crystal; symmetry; theory; volume per atom [Å^3/atom]
Ba(N3)2 (barium azide); C2/m; HSE06; 16
RbGeTaS5; P-1; r²SCAN+rVV10; 25